Relaxed structures from a DFT study of interstitial H near the interface of Si3N4 on the polar faces of GaN

They can include metastable forms and reference structures, such as a clean host or a free molecule. Learned potentials proposed many of the starting structures, and made any amorphous part.

A periodic cell (Ga75H22N146Si50, charge -1), relaxed in r2SCAN:
293
Lattice="11.4786 0 0 -0.4415 11.4701 0 -0.2932 -0.2245 23.9293" pbc="T T T"
H 7.242 10.292 0.019
N 10.162 1.235 0.437
N 0.036 6.635 0.541
N 9.183 4.41 0.682
N 1.69 0.434 0.827
N 6.991 1.968 0.786
N 3.84 2.719 0.835
N 0.764 3.571 0.832
N 6.133 4.984 0.763
N 3.063 5.78 0.848
N 2.173 8.86 0.822
N 10.541 9.64 0.771
N 4.305 11.093 0.78
N 8.304 7.362 0.921
N 5.268 8.081 0.895
N 7.419 10.405 1.006
Ga 8.735 2.503 1.251
Ga 10.134 7.847 1.346
Ga 9.234 10.974 1.314
Ga 6.533 0.276 1.447
Ga 0.407 1.681 1.355
Ga 5.693 3.175 1.41
Ga 10.951 4.879 1.416
Ga 4.753 6.264 1.421
Ga 1.791 7.032 1.362
Ga 0.845 10.184 1.379
Ga 3.375 0.906 1.452
Ga 2.587 4.093 1.463
Ga 7.846 5.568 1.459
Ga 3.92 9.341 1.494
Ga 7.001 8.618 1.567
N 0.359 1.743 3.323
N 8.794 2.509 3.256
N 10.968 4.841 3.329
N 1.701 7.092 3.34
N 10.104 7.856 3.302
N 0.817 10.121 3.346
N 9.222 10.941 3.286
N 6.537 0.197 3.394
N 3.481 0.953 3.395
N 5.652 3.267 3.364
N 2.572 4.008 3.398
N 7.873 5.557 3.373
N 4.815 6.319 3.386
N 3.913 9.367 3.409
N 7.004 8.616 3.467
Ga 1.689 0.448 3.976
Ga 10.092 1.241 3.983
Ga 7.007 1.999 3.958
Ga 3.898 2.74 4.035
Ga 0.804 3.513 3.991
Ga 9.209 4.273 3.975
Ga 6.105 5.033 4.029
Ga 3.024 5.806 3.996
Ga -0.048 6.616 4.004
Ga 8.354 7.337 4.026
Ga 2.124 8.864 4.021
Ga 10.532 9.655 3.979
Ga 7.462 10.432 4.015
Ga 5.231 8.085 4.066
Ga 4.348 11.161 4.057
N 1.705 0.445 5.929
N 10.091 1.231 5.932
N 6.991 1.988 5.913
N 0.802 3.514 5.932
N 9.211 4.28 5.911
N -0.061 6.61 5.934
N 10.528 9.662 5.935
N 3.891 2.749 5.98
N 6.118 5.035 5.966
N 3.019 5.8 5.954
N 8.346 7.344 5.961
N 5.231 8.094 5.996
N 2.136 8.876 5.964
N 7.462 10.419 5.962
N 4.348 11.159 5.995
Ga 6.563 0.211 6.603
Ga 3.448 0.966 6.623
Ga 0.392 1.72 6.594
Ga 8.752 2.496 6.569
Ga 5.665 3.246 6.601
Ga 2.553 4.019 6.631
Ga 10.978 4.812 6.563
Ga 7.894 5.547 6.589
Ga 4.783 6.296 6.613
Ga 1.713 7.088 6.597
Ga 10.105 7.89 6.606
Ga 7.011 8.628 6.588
Ga 3.898 9.372 6.617
Ga 0.814 10.153 6.621
Ga 9.223 10.935 6.635
N 0.455 1.654 8.514
N 8.694 2.49 8.487
N 5.641 3.242 8.549
N 10.995 4.885 8.47
N 7.899 5.55 8.519
N 1.73 7.096 8.535
N 7.004 8.63 8.528
N 6.548 0.187 8.561
N 3.467 0.961 8.575
N 2.518 4.005 8.584
N 4.784 6.282 8.556
N 10.104 7.936 8.553
N 3.9 9.356 8.554
N 0.83 10.132 8.59
N 9.226 10.96 8.588
Ga -0.053 6.629 9.126
Ga 8.341 7.343 9.126
Ga 5.24 8.078 9.143
Ga 10.127 1.347 9.233
Ga 6.976 1.981 9.178
Ga 3.864 2.761 9.221
Ga 9.275 4.248 9.161
Ga 6.142 5.015 9.161
Ga 2.995 5.778 9.205
Ga 2.143 8.854 9.224
Ga 7.466 10.412 9.19
Ga 4.329 11.139 9.178
Ga 1.726 0.429 9.267
Ga 0.69 3.473 9.278
Ga 10.541 9.712 9.281
H 10.577 3.028 9.876
N 8.341 7.387 11.045
N 9.16 4.38 11.102
N 6.131 4.994 11.115
N -0.06 6.628 11.055
N 5.246 8.051 11.082
N 4.282 11.097 11.118
N 10.058 1.201 11.196
N 7 1.965 11.155
N 3.904 2.76 11.181
N 3.007 5.808 11.154
N 2.149 8.833 11.185
N 7.427 10.393 11.161
N 1.724 0.432 11.267
N 0.872 3.539 11.328
N 10.561 9.731 11.319
Ga 6.485 0.162 11.714
Ga 8.792 2.57 11.701
Ga 10.959 4.852 11.657
Ga 7.853 5.641 11.736
Ga 4.792 6.257 11.706
Ga 10.095 7.89 11.727
Ga 6.997 8.595 11.704
Ga 3.933 9.286 11.749
Ga 5.676 3.222 11.768
Ga 1.671 7.048 11.813
Ga 3.495 0.972 11.857
Ga 0.349 1.719 11.877
Ga 2.618 4.06 11.948
Ga 9.128 10.976 11.88
Ga 0.928 10.11 11.999
H 0.231 1.488 13.418
N 6.103 -0.014 13.549
H 3.815 1.136 13.452
N 8.937 2.954 13.567
N 10.785 5.21 13.597
N 5.02 6.109 13.608
N 9.997 7.827 13.633
N 6.985 8.296 13.602
N 8.07 5.789 13.661
N 1.401 7.128 13.744
N 4.06 8.681 13.75
N 2.972 4.286 13.82
N 5.586 3.139 13.869
N 9.016 -0.013 13.963
H -0.018 4.545 14.003
N 1.572 9.816 13.966
H 6.561 3.374 14.088
Si 9.143 4.579 14.087
H 4.263 9.622 14.124
Si 8.401 7.428 14.154
Si 5.5 7.615 14.197
Si -0.221 6.84 14.265
H 0.45 2.662 14.446
Si 4.575 4.653 14.363
Si 2.384 8.336 14.481
H 9.314 10.96 14.507
Si 5.578 1.323 14.559
Si 6.952 11.173 14.627
Si 8.825 1.71 14.718
N 0.557 3.395 15.155
N 7.239 1.371 15.284
Si 2.181 3.904 15.27
Si 0.898 10.596 15.256
N 1.522 0.803 15.517
N 10.673 10.642 15.687
N 9.206 4.332 15.757
N 4.649 0.447 15.909
N 10.092 1.835 15.919
N 3.37 2.733 15.859
N 5.696 7.645 15.912
N 8.474 7.871 15.864
N 6.582 10.171 15.937
N -0.383 6.794 16.022
N 4.723 4.828 16.099
Si 10.615 3.459 16.17
N 2.806 8.04 16.175
Si -0.104 0.805 16.282
Si 3.022 1.171 16.287
H 9.059 5.127 16.365
N 1.958 5.251 16.407
Si 7.039 8.587 16.446
Si 9.809 7.588 16.901
Si 4.377 7.924 16.904
N 1.293 10.028 16.904
Si 5.267 10.86 16.921
Si 4.544 3.335 16.984
H 6.416 2.043 17.056
Si 3.455 5.388 17.206
Si 0.504 5.752 17.154
Si -0.358 10.199 17.305
N 4.25 9.571 17.542
N 11.076 4.208 17.614
Si 2.513 9.162 17.605
N 5.699 2.35 17.721
H 6.813 6.045 17.84
N 2.596 1.345 17.937
N 10.309 8.916 17.949
N -0.142 0.316 18.01
N 9.399 6.437 18.093
N 4.067 6.694 18.106
N 6.859 0.115 18.178
N 3.503 3.997 18.205
N 7.09 8.762 18.16
H 2.042 0.609 18.345
H 8.756 2.134 18.628
N 0.608 6.744 18.594
Si 7.929 5.99 18.796
Si 2.673 2.728 18.938
Si 7.375 10.355 18.884
Si 10.064 3.884 19.049
N 9.642 2.203 19.124
Si 5.922 1.27 19.151
N 8.356 4.424 19.335
N 2.109 8.846 19.343
Si 10.364 0.683 19.422
Si 10.569 6.51 19.375
N 8.981 10.669 19.511
Si 10.114 9.294 19.65
Si 6.505 8.122 19.724
Si 4.279 6.274 19.827
Si 1.608 7.265 19.946
N 4.98 -0.065 19.954
N 1.295 3.024 19.963
N 3.807 2.302 20.132
N 10.927 4.974 20.077
N 5.431 4.9 20.168
N 2.568 5.856 20.276
N 7.502 6.857 20.251
N 9.903 7.769 20.323
N 4.898 7.92 20.279
N 6.642 9.752 20.321
N 6.4 2.472 20.369
Si 7.117 4.035 20.437
N 2.144 0.316 20.513
Si 1.124 4.65 20.613
N -0.025 9.886 20.607
Si 1.721 10.061 20.588
Si 3.778 0.74 20.799
Si 4.897 3.367 20.757
Si 4.784 9.736 20.806
N 10.99 0.935 21.137
Si 1.131 1.597 21.055
H -0.384 10.702 21.121
Si 8.697 7.37 21.474
H 0.169 8.232 21.526
N 0.708 7.367 21.566
N 3.141 9.875 21.68
Si 7.262 10.095 21.92
N 8.364 0.286 22.147
N 7.366 4.301 22.174
N 0.775 4.829 22.321
N 8.208 8.746 22.32
N 4.52 3.638 22.414
N 9.549 6.026 22.363
N 5.532 10.147 22.406
H 7.566 0.821 22.513
N 4.081 0.939 22.474
Si 9.805 1.26 22.503
N 1.678 2.302 22.535
N 10.122 3.035 22.517
H 5.498 6.12 22.562
Si -0.16 6.238 22.653
Si 8.971 4.396 22.838
Si 5.789 4.723 22.946
Si 3.431 2.407 23.046
Si 0.382 3.353 23.043
Si 4.053 10.827 22.963
H 1.942 8.633 23.73
H 10.175 9.399 23.68
H 7.952 7.296 23.841
H 5.016 7.909 23.805

A periodic cell (Ga75H22N146Si50, net moment 1 μB), relaxed in r2SCAN:
293
Lattice="11.4786 0 0 -0.4415 11.4701 0 -0.2932 -0.2245 23.9293" pbc="T T T"
H 7.238 10.306 0.02
N 10.162 1.231 0.442
N 0.035 6.627 0.543
N 9.186 4.403 0.685
N 1.689 0.431 0.836
N 6.994 1.965 0.793
N 3.841 2.712 0.84
N 0.765 3.565 0.836
N 6.134 4.979 0.764
N 2.169 8.856 0.827
N 10.541 9.634 0.778
N 4.304 11.09 0.782
N 3.06 5.775 0.86
N 8.305 7.354 0.923
N 5.265 8.078 0.89
N 7.418 10.404 1.008
Ga 8.739 2.498 1.249
Ga 10.136 7.839 1.343
Ga 9.234 10.971 1.311
Ga 6.53 0.274 1.446
Ga 0.406 1.677 1.356
Ga 5.694 3.171 1.408
Ga 10.953 4.872 1.417
Ga 4.754 6.261 1.411
Ga 1.787 7.029 1.362
Ga 0.844 10.182 1.381
Ga 3.374 0.9 1.455
Ga 2.586 4.085 1.464
Ga 7.848 5.559 1.457
Ga 3.918 9.337 1.49
Ga 6.999 8.614 1.552
N 0.36 1.741 3.332
N 8.796 2.505 3.265
N 10.969 4.83 3.336
N 1.697 7.09 3.347
N 10.108 7.845 3.305
N 9.222 10.938 3.291
N 6.533 0.198 3.398
N 3.474 0.947 3.404
N 5.655 3.259 3.368
N 2.572 4.002 3.406
N 7.876 5.548 3.377
N 4.817 6.316 3.381
N 3.91 9.364 3.409
N 0.817 10.123 3.355
N 7.002 8.612 3.456
Ga 1.682 0.449 3.987
Ga 10.094 1.24 3.982
Ga 7.014 1.996 3.959
Ga 3.902 2.733 4.027
Ga 0.805 3.508 3.995
Ga 9.213 4.267 3.979
Ga 6.104 5.029 4.018
Ga 3.027 5.806 3.981
Ga -0.048 6.6 4.008
Ga 8.352 7.334 4.009
Ga 2.122 8.862 4.019
Ga 10.533 9.646 3.966
Ga 7.456 10.427 3.998
Ga 5.229 8.082 4.053
Ga 4.345 11.157 4.055
N 10.096 1.231 5.943
N 7.009 1.986 5.93
N 9.217 4.276 5.931
N 3.024 5.804 5.946
N 8.343 7.343 5.948
N 10.529 9.646 5.925
N 7.454 10.414 5.949
N 1.688 0.454 5.96
N 3.903 2.741 5.978
N 0.812 3.509 5.951
N 6.116 5.032 5.96
N -0.059 6.577 5.952
N 5.225 8.095 5.986
N 2.129 8.876 5.969
N 4.344 11.159 5.998
Ga 6.562 0.207 6.598
Ga 3.446 0.964 6.622
Ga 0.382 1.732 6.622
Ga 8.765 2.494 6.583
Ga 5.675 3.243 6.591
Ga 2.579 4.023 6.599
Ga 10.983 4.787 6.588
Ga 7.886 5.553 6.561
Ga 4.786 6.299 6.598
Ga 1.715 7.085 6.592
Ga 10.107 7.872 6.581
Ga 7.004 8.624 6.567
Ga 3.894 9.37 6.612
Ga 0.805 10.149 6.621
Ga 9.217 10.918 6.586
N 8.759 2.503 8.537
N 5.669 3.236 8.543
N 10.997 4.786 8.541
N 7.881 5.566 8.499
N 4.791 6.287 8.546
N 1.724 7.087 8.534
N 10.126 7.88 8.519
N 6.989 8.624 8.507
N 9.219 10.945 8.534
N 6.551 0.192 8.562
N 3.446 0.964 8.577
N 0.395 1.73 8.596
N 2.581 4.019 8.558
N 3.889 9.357 8.552
N 0.806 10.145 8.597
Ga 9.207 4.304 9.128
Ga -0.045 6.594 9.134
Ga 8.341 7.355 9.115
Ga 5.233 8.082 9.137
Ga 10.091 1.24 9.192
Ga 6.996 1.978 9.188
Ga 3.899 2.749 9.215
Ga 0.839 3.514 9.242
Ga 6.131 5.017 9.156
Ga 3.018 5.8 9.199
Ga 2.13 8.86 9.225
Ga 7.457 10.396 9.184
Ga 4.321 11.14 9.176
Ga 1.706 0.439 9.286
Ga 10.523 9.676 9.277
H 8.873 9.184 10.084
N 8.345 7.359 11.048
N 10.066 1.241 11.134
N 9.201 4.337 11.053
N 6.141 4.983 11.108
N 3.007 5.803 11.146
N -0.056 6.637 11.057
N 5.25 8.047 11.076
N 4.277 11.095 11.114
N 6.995 1.964 11.157
N 3.898 2.759 11.171
N 0.83 3.528 11.24
N 2.152 8.834 11.183
N 7.421 10.407 11.176
N 1.724 0.433 11.269
N 10.581 9.754 11.362
Ga 6.469 0.165 11.722
Ga 8.777 2.562 11.699
Ga 10.963 4.869 11.653
Ga 7.869 5.607 11.725
Ga 4.799 6.252 11.706
Ga 10.103 7.898 11.746
Ga 6.998 8.585 11.711
Ga 5.668 3.218 11.776
Ga 1.679 7.053 11.818
Ga 3.938 9.282 11.751
Ga 3.493 0.969 11.864
Ga 0.353 1.712 11.854
Ga 2.605 4.053 11.925
Ga 9.132 11.005 11.889
Ga 0.95 10.111 12.028
H 3.774 1.123 13.446
H 0.205 1.518 13.391
N 6.101 -0.011 13.553
N 8.951 2.945 13.552
N 10.799 5.195 13.587
N 8.084 5.767 13.639
N 5.016 6.097 13.602
N 10.001 7.811 13.639
N 6.988 8.274 13.598
N 1.406 7.124 13.742
N 4.066 8.674 13.746
N 2.954 4.269 13.8
N 9.029 -0.011 13.94
N 5.582 3.13 13.866
H -0.009 4.529 14.003
N 1.584 9.813 13.969
H 6.554 3.378 14.087
Si 9.156 4.565 14.085
H 4.27 9.612 14.126
Si 8.404 7.411 14.155
Si 5.499 7.603 14.198
Si -0.212 6.83 14.271
Si 4.561 4.643 14.356
H 0.451 2.652 14.454
Si 2.392 8.329 14.486
H 9.326 10.961 14.49
Si 5.595 1.322 14.577
Si 6.96 11.168 14.622
Si 8.836 1.709 14.715
N 0.555 3.391 15.154
N 7.256 1.368 15.281
Si 2.179 3.897 15.268
Si 0.901 10.59 15.259
N 1.523 0.798 15.508
N 10.675 10.634 15.681
N 3.372 2.728 15.849
N 9.209 4.319 15.752
N 4.657 0.447 15.908
N 10.099 1.828 15.912
N 5.698 7.639 15.909
N 8.472 7.849 15.861
N 6.592 10.164 15.929
N -0.382 6.78 16.02
N 4.714 4.823 16.088
Si 10.619 3.451 16.177
N 2.809 8.032 16.174
Si -0.1 0.795 16.284
Si 3.023 1.167 16.282
H 9.048 5.109 16.364
N 1.957 5.246 16.399
Si 7.042 8.579 16.445
Si 9.81 7.575 16.902
Si 4.38 7.917 16.906
N 1.294 10.02 16.901
Si 5.274 10.854 16.922
Si 4.543 3.331 16.982
H 6.427 2.05 17.065
Si 3.453 5.384 17.204
Si 0.506 5.742 17.157
Si -0.359 10.188 17.302
N 4.253 9.566 17.535
N 11.079 4.199 17.617
Si 2.516 9.158 17.607
N 5.7 2.351 17.721
H 6.816 6.035 17.84
N 2.594 1.343 17.93
N 10.307 8.906 17.944
N -0.141 0.307 18.006
N 9.402 6.424 18.092
N 4.069 6.687 18.105
N 6.859 0.11 18.175
N 3.501 3.991 18.199
N 7.091 8.757 18.157
H 2.046 0.603 18.342
N 0.611 6.737 18.593
H 8.747 2.128 18.654
Si 7.931 5.981 18.798
Si 2.675 2.722 18.938
Si 7.377 10.35 18.884
N 9.646 2.195 19.123
Si 10.066 3.875 19.055
Si 5.919 1.264 19.153
N 8.359 4.415 19.338
N 2.112 8.84 19.341
Si 10.366 0.675 19.422
Si 10.572 6.501 19.376
N 8.983 10.661 19.507
Si 10.115 9.286 19.648
Si 6.507 8.115 19.723
Si 4.282 6.266 19.828
Si 1.611 7.258 19.946
N 4.981 -0.075 19.954
N 1.3 3.018 19.966
N 3.816 2.292 20.123
N 10.932 4.967 20.079
N 5.433 4.891 20.169
N 2.571 5.85 20.276
N 7.503 6.851 20.251
N 9.905 7.761 20.321
N 4.899 7.913 20.277
N 6.644 9.745 20.321
N 6.404 2.463 20.372
Si 7.12 4.027 20.439
N 2.146 0.31 20.511
Si 1.129 4.644 20.615
N -0.023 9.88 20.602
Si 1.722 10.055 20.587
Si 3.78 0.731 20.798
Si 4.9 3.358 20.758
Si 4.785 9.727 20.807
N 10.993 0.927 21.138
Si 1.134 1.589 21.056
H -0.384 10.693 21.118
Si 8.699 7.364 21.474
H 0.17 8.225 21.525
N 0.71 7.36 21.566
N 3.142 9.868 21.68
Si 7.265 10.087 21.92
N 8.367 0.279 22.147
N 7.367 4.294 22.176
N 0.778 4.823 22.324
N 8.21 8.739 22.323
N 4.52 3.631 22.415
N 9.551 6.019 22.365
N 5.534 10.14 22.408
H 7.566 0.818 22.497
N 4.082 0.933 22.474
Si 9.806 1.253 22.5
N 1.679 2.294 22.539
N 10.124 3.028 22.52
H 5.5 6.115 22.563
Si -0.158 6.231 22.651
Si 8.973 4.39 22.838
Si 5.79 4.717 22.944
Si 3.432 2.4 23.048
Si 0.384 3.346 23.044
Si 4.055 10.821 22.962
H 1.936 8.63 23.734
H 10.176 9.394 23.686
H 7.957 7.283 23.842
H 5.007 7.908 23.799

A periodic cell (Ga75H22N146Si50, charge +1), relaxed in r2SCAN:
293
Lattice="11.4786 0 0 -0.4415 11.4701 0 -0.2932 -0.2245 23.9293" pbc="T T T"
H 7.24 10.298 0.024
N 10.163 1.231 0.442
N 0.035 6.628 0.545
N 9.186 4.403 0.687
N 1.688 0.432 0.84
N 6.995 1.965 0.798
N 3.841 2.713 0.839
N 0.765 3.565 0.836
N 6.134 4.98 0.764
N 2.17 8.856 0.826
N 10.541 9.634 0.78
N 4.305 11.091 0.782
N 3.06 5.775 0.864
N 8.307 7.354 0.928
N 5.268 8.079 0.892
N 7.419 10.402 1.012
Ga 8.741 2.497 1.244
Ga 10.137 7.838 1.342
Ga 9.234 10.971 1.308
Ga 6.531 0.273 1.443
Ga 0.405 1.678 1.353
Ga 5.693 3.17 1.402
Ga 10.954 4.874 1.414
Ga 4.755 6.262 1.406
Ga 1.787 7.029 1.358
Ga 0.844 10.181 1.377
Ga 3.375 0.901 1.45
Ga 2.585 4.084 1.46
Ga 7.848 5.559 1.456
Ga 3.919 9.338 1.486
Ga 7.002 8.613 1.557
N 0.358 1.74 3.334
N 8.799 2.501 3.267
N 10.972 4.83 3.337
N 1.697 7.09 3.348
N 10.109 7.845 3.31
N 9.223 10.936 3.293
N 6.536 0.195 3.4
N 3.477 0.947 3.403
N 5.656 3.258 3.366
N 2.573 4.001 3.405
N 7.878 5.547 3.381
N 4.817 6.316 3.38
N 3.912 9.363 3.408
N 0.818 10.122 3.356
N 7.006 8.611 3.465
Ga 7.016 1.995 3.949
Ga 1.684 0.449 3.977
Ga 10.095 1.234 3.983
Ga 3.903 2.732 4.019
Ga 0.807 3.507 3.989
Ga 9.217 4.262 3.969
Ga 6.101 5.027 4.007
Ga 3.027 5.805 3.972
Ga -0.046 6.599 4.004
Ga 8.355 7.333 4.008
Ga 5.229 8.082 4.047
Ga 2.125 8.861 4.012
Ga 10.535 9.647 3.963
Ga 7.46 10.428 3.996
Ga 4.346 11.156 4.048
N 7.011 1.986 5.928
N 9.223 4.267 5.927
N 3.025 5.803 5.943
N 10.534 9.648 5.93
N 1.691 0.456 5.956
N 10.097 1.219 5.953
N 3.904 2.741 5.974
N 0.813 3.507 5.95
N 6.113 5.029 5.955
N -0.058 6.578 5.957
N 8.347 7.34 5.962
N 5.227 8.095 5.987
N 2.134 8.874 5.966
N 7.457 10.414 5.956
N 4.346 11.159 5.996
Ga 7.885 5.535 6.527
Ga 6.561 0.209 6.586
Ga 3.448 0.964 6.611
Ga 0.384 1.729 6.614
Ga 8.768 2.486 6.574
Ga 5.674 3.239 6.579
Ga 2.58 4.022 6.589
Ga 10.987 4.785 6.578
Ga 4.784 6.299 6.586
Ga 1.72 7.085 6.582
Ga 10.119 7.877 6.575
Ga 7.001 8.627 6.554
Ga 3.896 9.372 6.603
Ga 0.815 10.152 6.608
Ga 9.22 10.908 6.599
N 8.765 2.491 8.535
N 5.669 3.234 8.538
N 10.999 4.79 8.539
N 7.878 5.532 8.481
N 4.791 6.29 8.541
N 1.725 7.089 8.531
N 10.118 7.898 8.54
N 7.002 8.617 8.516
N 3.897 9.358 8.549
N 6.55 0.193 8.558
N 3.449 0.967 8.573
N 0.392 1.724 8.594
N 2.581 4.018 8.553
N 0.824 10.148 8.588
N 9.216 10.902 8.57
Ga 8.339 7.306 8.982
Ga 9.22 4.287 9.108
Ga 6.119 5.012 9.134
Ga -0.04 6.597 9.127
Ga 5.232 8.082 9.128
Ga 10.093 1.222 9.188
Ga 6.997 1.98 9.176
Ga 3.899 2.749 9.208
Ga 0.84 3.509 9.232
Ga 3.016 5.797 9.19
Ga 2.139 8.859 9.216
Ga 7.441 10.401 9.17
Ga 4.319 11.143 9.169
Ga 1.713 0.444 9.277
Ga 10.559 9.683 9.268
H 8.536 8.494 10.688
N 9.202 4.378 11.04
N 8.403 7.519 10.99
N 10.064 1.248 11.132
N 7.001 1.975 11.149
N 6.15 5.011 11.093
N 3.013 5.796 11.14
N -0.026 6.627 11.054
N 5.218 8.048 11.074
N 4.284 11.101 11.109
N 3.906 2.768 11.166
N 0.832 3.525 11.235
N 2.141 8.836 11.179
N 7.433 10.384 11.16
N 1.728 0.437 11.264
N 10.562 9.75 11.321
Ga 6.478 0.176 11.713
Ga 8.781 2.574 11.689
Ga 10.981 4.867 11.654
Ga 7.854 5.578 11.729
Ga 4.787 6.253 11.714
Ga 5.671 3.222 11.777
Ga 1.707 7.048 11.825
Ga 10.237 7.904 11.798
Ga 6.868 8.65 11.79
Ga 3.911 9.301 11.758
Ga 3.498 0.975 11.861
Ga 0.356 1.712 11.853
Ga 2.606 4.049 11.928
Ga 9.132 11.016 11.893
Ga 0.947 10.124 12.019
H 3.785 1.128 13.443
H 0.204 1.513 13.387
N 6.114 -0.014 13.542
N 8.951 2.964 13.538
N 10.814 5.205 13.583
N 8.12 5.803 13.591
N 5.028 6.091 13.602
N 6.981 8.272 13.616
N 1.416 7.128 13.743
N 10.025 7.829 13.657
N 4.066 8.678 13.748
N 2.952 4.275 13.798
N 9.034 -0.006 13.929
N 5.583 3.133 13.856
H 0 4.532 14.007
N 1.573 9.818 13.959
H 6.554 3.375 14.09
Si 9.174 4.582 14.072
H 4.276 9.612 14.136
Si 8.42 7.437 14.159
Si 5.486 7.595 14.222
Si -0.192 6.829 14.292
Si 4.558 4.638 14.361
H 0.451 2.655 14.457
Si 2.39 8.341 14.493
H 9.335 10.976 14.488
Si 5.59 1.318 14.57
Si 6.966 11.178 14.624
Si 8.837 1.724 14.705
N 0.551 3.403 15.147
N 7.257 1.377 15.266
Si 2.178 3.901 15.271
Si 0.894 10.6 15.254
N 1.519 0.807 15.501
N 9.205 4.341 15.736
N 10.668 10.644 15.675
N 3.374 2.731 15.841
N 4.657 0.447 15.897
N 10.096 1.84 15.901
N 5.697 7.641 15.921
N 8.475 7.854 15.859
N 6.594 10.168 15.924
N -0.379 6.781 16.026
N 4.715 4.825 16.087
Si 10.613 3.462 16.173
N 2.808 8.039 16.174
Si -0.105 0.804 16.283
Si 3.02 1.171 16.278
H 9.042 5.121 16.36
N 1.957 5.25 16.398
Si 7.043 8.585 16.453
Si 9.812 7.58 16.91
Si 4.376 7.923 16.917
N 1.289 10.025 16.892
Si 5.275 10.859 16.924
Si 4.542 3.332 16.983
H 6.431 2.057 17.069
Si 3.452 5.386 17.207
Si 0.508 5.741 17.167
Si -0.364 10.196 17.3
N 4.249 9.574 17.533
N 11.072 4.203 17.614
Si 2.51 9.167 17.61
N 5.698 2.35 17.719
H 6.815 6.04 17.84
N 2.595 1.345 17.924
N 10.307 8.912 17.942
N -0.146 0.315 18.001
N 9.4 6.427 18.092
N 4.067 6.689 18.106
N 6.857 0.113 18.172
N 3.498 3.992 18.195
N 7.092 8.761 18.158
H 2.056 0.602 18.342
N 0.609 6.74 18.595
H 8.731 2.133 18.678
Si 7.928 5.984 18.8
Si 2.675 2.722 18.938
Si 7.376 10.356 18.887
N 9.644 2.198 19.121
Si 10.062 3.877 19.058
Si 5.914 1.267 19.156
N 8.357 4.418 19.338
N 2.109 8.845 19.338
Si 10.364 0.679 19.423
Si 10.57 6.503 19.38
N 8.984 10.666 19.505
Si 6.507 8.118 19.728
Si 10.114 9.29 19.651
Si 4.282 6.268 19.833
Si 1.61 7.262 19.949
N 4.981 -0.075 19.953
N 1.303 3.02 19.965
N 3.822 2.289 20.116
N 10.932 4.968 20.078
N 5.432 4.893 20.168
N 2.57 5.853 20.275
N 7.503 6.853 20.252
N 9.902 7.764 20.321
N 4.898 7.917 20.275
N 6.644 9.748 20.322
N 6.406 2.465 20.371
Si 7.119 4.029 20.441
N 2.146 0.314 20.507
Si 1.13 4.646 20.616
N -0.025 9.883 20.602
Si 1.72 10.059 20.589
Si 3.779 0.731 20.798
Si 4.9 3.359 20.758
Si 4.784 9.729 20.808
N 10.992 0.931 21.136
Si 1.133 1.591 21.056
H -0.385 10.696 21.119
Si 8.698 7.367 21.477
H 0.168 8.227 21.525
N 0.709 7.363 21.565
N 3.14 9.871 21.68
Si 7.264 10.09 21.922
N 8.366 0.281 22.146
N 7.367 4.297 22.177
N 0.778 4.825 22.325
N 8.209 8.742 22.326
N 4.519 3.632 22.414
N 9.551 6.022 22.366
N 5.533 10.141 22.409
H 7.563 0.824 22.488
N 4.081 0.934 22.474
Si 9.805 1.255 22.498
N 1.678 2.295 22.538
N 10.123 3.03 22.52
H 5.496 6.118 22.565
Si -0.158 6.233 22.651
Si 8.972 4.392 22.838
Si 5.789 4.72 22.943
Si 3.43 2.401 23.046
Si 0.383 3.347 23.043
Si 4.054 10.823 22.961
H 1.936 8.63 23.733
H 10.175 9.392 23.688
H 7.958 7.284 23.846
H 5.017 7.911 23.802
